Crystal; System; Functional; Remark; Bond dissociation energy at 0 K [eV]
CBr + F channel of gas-phase CFBr dissociation; -; B2GP-PLYP-D3(BJ)//ωB97X-D3(BJ); not checked against measurements; 4.88
CH2F + O channel of gas-phase CH2FO dissociation; parent molecule: fluoromethoxy radical; B2GP-PLYP-D3(BJ)//ωB97X-D3(BJ); not checked against measurements; 4.23
the gas-phase dissociation tBuCOOH → (CH3)2CC(O)OH + CH3; parent molecule: pivalic acid; B2GP-PLYP-D3(BJ)//ωB97X-D3(BJ); not checked against measurements; 3.23
SiFI2 + Br channel of gas-phase SiFBrI2 dissociation; -; CCSD(T)//ωB97X-D3(BJ); not checked against measurements; 3.78
Ru(CO)2 + I channel of gas-phase RuI(CO)2 dissociation; -; ωB97M-V//ωB97X-D3(BJ); not checked against measurements; 2.81
PtO + F channel of gas-phase PtOF dissociation; -; r2SCAN-D4//ωB97X-D3(BJ); "not checked against measurements; a ground state's spin is unsure"; 3.91
dissociation of gaseous SnH3(NH2) into SnH3 and NH2; -; PBE0-D3(BJ)//ωB97X-D3(BJ); not checked against measurements; 3.02
the gas-phase dissociation Al(iBu)3 → Al(iBu)2 + iBu; -; ωB97M-V//ωB97X-D3(BJ); not checked against measurements; 3.53
the gas-phase dissociation SbEtCl2 → SbEtCl + Cl; -; ωB97M-V//ωB97X-D3(BJ); not checked against measurements; 3.47
CHCC + N channel of gas-phase HC3N dissociation; parent molecule: cyanoacetylene; ωB97M-V//ωB97X-D3(BJ); not checked against measurements; 8.37
TaF2Cl2 + F channel of gas-phase TaF3Cl2 dissociation; -; ωB97M-V//ωB97X-D3(BJ); not checked against measurements; 5.65
the gas-phase dissociation SiF2(OH) → SiF(OH) + F; -; r2SCAN-D4//ωB97X-D3(BJ); not checked against measurements; 4.79
the gas-phase dissociation CrOCl3 → CrCl3 + O; -; B2GP-PLYP-D3(BJ)//ωB97X-D3(BJ); "not checked against measurements; spin-contaminated"; 3.81
gas-phase dissociation SiMe2(NHtBu) → SiMe2 + NHtBu; -; PBE0-D3(BJ)//ωB97X-D3(BJ); not checked against measurements; 3.26
WSCl3 + Cl channel of gas-phase WSCl4 dissociation; -; PBE0-D3(BJ)//ωB97X-D3(BJ); not checked against measurements; 2.94
CoF(OH) + F channel of gas-phase CoF2(OH) dissociation; -; CCSD(T)//ωB97X-D3(BJ); not checked against measurements; 3.34